First-principles data

r2SCAN molecular dynamics predicts that the recoil ejection of W from the surface of H/W(110) at a coverage of 10.6 atoms/nm² (W given 11.64 eV along the outward surface normal, 10 W-W and 3 W-H bonds to the rest of the surface, Δz = 1.06 Å below the highest atom, 0.85 nm² cell, 0 K, single run) has a kinetic energy of W along the surface normal at t = 16.19 fs of 10.11 eV, a kinetic energy of W along the surface normal at t = 31.59 fs of 8.42 eV, a kinetic energy of W along the surface normal at t = 48.81 fs of 6.69 eV, a kinetic energy of W along the surface normal at t = 70.35 fs of 4.68 eV, a kinetic energy of W along the surface normal at t = 94.55 fs of 3.13 eV and a kinetic energy of W along the surface normal at t = 125.14 fs of 2.06 eV.